First-principles data

| formula | symmetry | case | measured | method | formation energy from the elements [eV atom⁻¹] |
|---|---|---|---|---|---|
| ScGaS3 | P-3m1 | - | - | r2SCAN+rVV10 | -1.5 |
| BaCuAu | P6_3/mmc | - | - | r2SCAN+rVV10 | -0.4 |
| SrThSb | I4/mmm | - | - | r2SCAN+rVV10 | -0.6 |
| Ni7Sb2As6 | P-3m1 | - | - | r²SCAN | -0.2 |
| LiRh | P-6m2 | - | - | r²SCAN | -0.2 |
| Rh2PdPt | R3m | - | - | r²SCAN | 0.0 |
| Ac2PtAg | Pmc2_1 | - | - | r²SCAN | -0.7 |
| K2PdO2 | Immm | - | - | r2SCAN+rVV10 | -1.2 |
| CrB-type NiB | - | - | formation enthalpy -46.4 kJ/mol (orthorhombic, 298 K) | PBEsol | -0.3 |
| UMgAl3 | Cmmm | - | - | r²SCAN | -0.1 |
| ThSiTe | P-3m1 | - | - | r2SCAN+rVV10 | -1.0 |
| LaIrSi2 | Cmcm | - | - | r²SCAN | -1.0 |
| Pb3BrF5 | Pm | - | - | r²SCAN | -2.3 |
| NaLaSiSe4 | Ama2 | - | - | r2SCAN+rVV10 | -1.4 |
| Nd3CuAl5 | P-3m1 | - | - | r²SCAN | -0.5 |
| Ra5Nb2O9(O2) | Cm | - | - | r²SCAN | -2.8 |
| Tb2TiN2S2 | Cmce | - | - | r²SCAN | -2.1 |
| RbInO | C2/m | - | - | optB86b-vdW | -1.2 |
| Mg10Os4SiH24 | I4/m | - | - | r²SCAN | -0.4 |
| PbGaF7 | Imma | - | - | r²SCAN | -2.4 |
| Tl3PO4 | Imm2 | - | - | r²SCAN | -1.6 |
| CaAl2ThO6 | P21/m | - | - | r²SCAN | -3.6 |
| Cs3Cd2Cl7 | I4/mmm | - | - | HSE06+D3 | -1.9 |
| Heusler YPd2Sb | - | - | - | r²SCAN | -0.9 |
| BaSn2N2 | P-3m1 | - | - | r2SCAN+rVV10 | -0.2 |
| γ-Zn3(PO4)2 | - | - | Zn3(PO4)2 (phase not stated): formation enthalpy -2892 kJ/mol (298 K) | r²SCAN | -2.1 |
| CaSbO2I | Cmcm | - | - | r²SCAN | -2.0 |
| PrPt4B | P6/mmm | - | - | r²SCAN | -0.9 |
| La6Ni8H | C2 | no spin | - | r²SCAN | -0.3 |
| KY2AgS4 | R3m | - | - | r²SCAN | -1.9 |
| RhPd2AuBe2 | P4/mmm | - | - | PBEsol | -0.5 |
| Zn2GeO4 | I-42d | - | - | r²SCAN | -1.7 |